First-principles data

bare rutile SnO2(110), ordered monolayer of the thiol C18H38S (R-SH → RS* + H*, R = octadecyl, H* on a surface anion), 3.11 molecules per nm², 2 per cell by rev-vdW-DF2 (remark: this kind of calculation missed its lab check; sensitive to the slab's thickness) => SAM thickness (uncoated surface's top atom to molecules' top atom, H atoms excluded) 13.1 Å
amorphous SiO2 with 4.1 OH/nm², 1,2-ethanedithiol adsorbed, 1.45 nm² cell, gas at 10 Pa by transition-state theory on rev-vdW-DF2//r²SCAN+rVV10 (remark: not checked against measurements; one patch of a glass that a learned potential made; the slab has a lower form) => lg θeq for molecular adsorption at 250 °C, with no reactions considered -4.7
SiO2 on the polar faces of 4H-SiC, Si atom (bonded to 1 O at 1.64 Å and 3 C at 1.88 to 1.89 Å; 2.2 Å from the defect's centre; 0.3 Å into the 4H-SiC from the interface at the C face (000-1) of 4H-SiC) at interstitial C (charge 0; 2.4 Å into the 4H-SiC from the interface at the C face (000-1) of 4H-SiC) in a stack by PBEsol ΔSCF on HSE06 geometries (remark: atoms' shifts narrowly missed their lab check; one small model of the interface; the frozen core made Si's shifts 12% too large in test molecules) => Si 2p XPS peak shift toward higher binding energy relative to the mean line inside defect-free 4H-SiC 0.60 eV, initial-state contribution to the Si 2p core-level shift relative to the mean line position inside defect-free 4H-SiC 0.33 eV, screening contribution to the Si 2p binding-energy shift, referenced to the average peak position inside the 4H-SiC without the defect 0.27 eV
N on O's site in amorphous In-Ga-Zn oxide (In:Ga:Zn = 1:4:1) by DD-PBE0 (remark: a learned potential made the glass; not checked against measurements, and a related check on crystals missed) => intersite standard deviation of the energy change on filling the oxygen vacancy (per ½N2 consumed, vacant site charge 0, filled site charge -1, εF at the CBM) 0.56 eV, intersite standard deviation of the energy change on filling the oxygen vacancy (per ½N2 consumed, vacant site charge +2, filled site charge -1, εF at the CBM) 0.77 eV
Co native oxide surface model: wurtzite CoO(0001), 5.7 OH/nm², all bridging, reaction Ru(tmm)(CO)3 → Ru(tmm)(CO)2* + CO (Ru(tmm)(CO)3 = tricarbonyl(trimethylenemethane)ruthenium) at a full inhibitor layer of acetylacetone (enol) (bound by Hacac + OH* → C5H7O2* + H2O; 2.8 per nm²), 1.40 nm² cell by rev-vdW-DF2//r²SCAN+rVV10 (remark: not checked against measurements; a higher saddle may lie on the way; this method nearly closes the oxide's gap) => energy of the transition state with respect to the separated reactants 2.25 eV, energy barrier with respect to the adsorbed state 2.76 eV, change in transition-state energy due to the inhibitor (inhibited − uninhibited, most favorable site on each) 1.34 eV
a free-standing (101) film of 8 cation layers cut from polar orthorhombic (Pca21) Hf0.5Zr0.5O2, polar axis c, Hf and Zr in alternate planes, at -3% biaxial strain, bare, faces named by its polarization as cut by r²SCAN on r²SCAN+rVV10 geometries (remark: not checked against measurements; the film left that phase as it relaxed, and what it became depends on the search) => surface excess energy per unit area, averaged over both sides and referenced to the equally strained crystal 1.770 J/m², ΔE vs. unstrained bulk m-phase (P21/c) 623.4 meV per cation, vacuum level on the side the polarization points toward minus that on the opposite side -0.18 eV
ZnInGaO4 (R3m), V_O, ordered model, (1 Ga + 3 Zn)-coordinated O site, charge +2, no free-carrier scattering, 1e20 defects/cm³ by HSE06 (partly with r²SCAN force constants) + T-matrix and Boltzmann transport (remark: the same calculation in r2SCAN missed its lab check on dopants that give free carriers; the defect's scattering is probably a little low; the real, disordered material conducts heat much less well; a lower structure may have been missed; this charge state may not be the stable one) => κ_lat perpendicular to c at room temperature 20.3 W/m·K, lattice thermal conductivity along the c axis at room temperature 14.9 W/m·K
Ca-doped polar orthorhombic HfO2 (Pca2₁) with Ca on 3.12% of cation sites and charge-compensating vacancies on 1.56% of O sites, (001) film at -2% biaxial strain, one quasi-random Hf31CaO63 cell, uniform polarization reversal through the tetragonal structure by r²SCAN+rVV10 (remark: this method missed its lab check; real films switch at far lower fields) => homogeneous-switching coercive field from the path's steepest slope, forward 15.3 MV/cm, intrinsic switching field from the maximum slope of the energy path, backward 12.6 MV/cm
one Y atom on a free-standing octahedral (1T) HfSe2 monolayer missing one Se atom from its upper face, where it lands from below by r²SCAN+rVV10 (remark: the spin state depends on the k-mesh) => local magnetic moment on the Y atom from Hirshfeld partitioning 0.17 μB, total spin moment M_tot 3 μB
rutile MgF2 (P4_2/mnm), interstitial silicon atom by DD-RSH-CAM (remark: a lower state may be missing; a charge may not be stable; this method missed its lab check on levels) => ZPL (h⁺ capture at q = +1) 10.15 eV, Franck–Condon shift for hole capture at charge +1 3.51 eV, mean phonon energy ħω for hole capture at q = +1 44 meV, lower limit on the Huang–Rhys factor for hole capture by a center of charge +1 79.2, classical hole capture barrier (q = +1) 3.14 eV, emission peak energy for radiative hole capture in charge state +1 6.64 eV
amorphous Si3N4 with 4.3 NH2 and 4.3 NH per nm², carrying the product of RuO4 → RuO4* (with new covalent bonds), reaction RuO2(μ-O)2* + H2 → RuHO(OH)(μ-O)2*, 1.16 nm² cell by rev-vdW-DF2//r²SCAN+rVV10 (remark: not checked against measurements; a spin crossing wasn't calculated; its edge-sharing tetrahedra may be unusually reactive; its electronic state is in doubt; one patch of a glass that a learned potential made; the precursor's own reaction is doubtful; the slab has a lower form) => energy barrier with respect to the adsorbed state 1.05 eV, energy of the transition state with respect to the separated reactants 0.97 eV
the reaction CH2NCCH* → CHCNCH* + H* on Al/Co-terminated CoAl(110) by harmonic transition-state theory on RPBE//rev-vdW-DF2 => log10 of the rate constant of the forward reaction in s⁻¹ at 200 °C 10.3, log10 of the rate constant of the forward reaction in s⁻¹ at 300 °C 10.8, log10 of the rate constant of the forward reaction in s⁻¹ at 400 °C 11.3, log10 of the reverse rate constant in s⁻¹ at 300 °C, per site at unit coverages 5.1, base-10 logarithm of the reactive sticking coefficient at 300 °C 0.0